Computed values

At the transition-state theory on rev-vdW-DF2//r²SCAN+rVV10 level, the reaction Ru(PhEt)(Et-chd) → Ru(PhEt)* + Et-chd* (Ru(PhEt)(Et-chd) = (1-ethyl-1,4-cyclohexadiene)(ethylbenzene)ruthenium) at a full inhibitor layer of acetic acid (bound by AcOH → C2H3O2* + ½ H2; 5.6 per nm²) on clean (100) surface of TiN (surface cell area 1.78 nm², p = 10 Pa) (remark: not checked against measurements; a structure isn't fully relaxed; from a constrained structure, not a true saddle; with estimated vibrations) shows a log10 of the reaction probability per collision (250 °C) of -52.6.